| Compound | Space group | System | Functional | Remark | Atomic p spin population ρp (PAW sphere) [electrons] |
|---|---|---|---|---|---|
| baddeleyite-type HfO2 | - | Zr(Hf)–Lu(Hf) pair, charge +1, spin 1, about C1 symmetry, nucleus: O with 1 Zr at 2.07 Å, 1 Hf at 2.10 Å, 1 O at 2.34 Å and 1 Lu at 2.43 Å, 2.95 Å from the atom with the most spin | HSE06 | - | 0.411 |
| HfO4Zr | Pc | N(O)–Al(Zr) pair, polar orthorhombic phase, Hf and Zr in alternate (001) planes, charge +1, spin 1/2, on the O site with 1 Hf and 2 Zr at a mean 2.11 Å, about C1 symmetry, nucleus: O with 1 N at 1.41 Å, 1 Zr at 2.16 Å and 1 Hf at 2.26 Å, 1.41 Å from the atom with the most spin | HSE06 | - | 0.068 |
| w-AlN | - | N(i)–Ge(Al) pair, charge -1, spin 1/2, about Cs symmetry, nucleus: N with 1 N at 1.47 Å, 1 Ge at 1.79 Å and 3 Al at 2.02 to 2.18 Å, part of the defect, 1.79 Å from the atom with the most spin | HSE06 | this charge is never the stable one | -0.006 |
| h-BN | P6_3/mmc | Be(B)–Be(B) pair, at the measured lattice, charge +1, spin 3/2, about C1 symmetry, nucleus: N with 2 B at 1.45 Å and 1 Be at 1.66 Å, 2.68 Å from the atom with the most spin | HSE06 | - | 0.334 |
| A-type La2O3 | - | Fe(La) defect, charge +2, spin 7/2, about Cs symmetry, nucleus: O with 1 Fe at 1.91 Å and 3 La at 2.61 to 2.85 Å, 1.91 Å from the atom with the most spin | HSE06 | - | 0.368 |
| wurtzite GaN | P63mc | interstitial Pt, charge +1, spin 1/2, about C1 symmetry, nucleus: N with 3 Ga at 1.90 to 2.10 Å and 1 Pt at 1.95 Å, 1.95 Å from the atom with the most spin | HSE06 | - | 0.217 |
| α-Al2O3 | R-3c | O(i)–Hf(Al) pair, charge 0, spin 1/2, about C1 symmetry, nucleus: O with 3 Al at 1.79 to 1.99 Å and 1 Hf at 2.00 Å, 3.77 Å from the atom with the most spin | HSE06 | this charge is never the stable one | 0.027 |
| alpha-quartz O2Si | - | Sn(Si)–Al(Si) pair, charge +1, spin 1, about C1 symmetry, nucleus: O with 1 Si at 1.61 Å and 1 Al at 1.67 Å, 2.83 Å from the atom with the most spin | HSE06 | HSE06, which gave the structure, may spread the hole too far | 0.093 |
| rutile GeO2 | P4_2/mnm | Cu(Ge) defect, charge 0, spin 3/2, about Cs symmetry, nucleus: O with 2 Ge at 1.84 to 1.86 Å and 1 Cu at 1.90 Å, 1.9 Å from the atom with the most spin | HSE06 | - | 0.150 |
| monoclinic O2Zr | P2_1/c | Mn(Zr) defect, charge -2, spin 5/2, about C1 symmetry, nucleus: O with 2 Zr at 1.98 to 2.01 Å and 1 Mn at 2.24 Å, 2.24 Å from the atom with the most spin | HSE06 | - | 0.022 |
| β-Ga2O3 | C2/m | Be on Ga's site next to In on Ga's site, charge 0, spin 1/2, on the Ga site with 4 O at a mean 1.84 Å and the Ga site with 6 O at a mean 2.00 Å, about C1 symmetry, nucleus: Be with 4 O at 1.61 to 1.84 Å, part of the defect, 1.84 Å from the atom with the most spin | HSE06 | - | -0.005 |
| rock salt MgO | - | Na(Mg)–Na(Mg) pair, charge -1, spin 1/2, about C2v symmetry, nucleus: O with 4 Mg at 2.00 to 2.07 Å and 2 Na at 2.21 Å, 3.37 Å from the atom with the most spin | HSE06 | HSE06, which gave the structure, may spread the hole too far | 0.025 |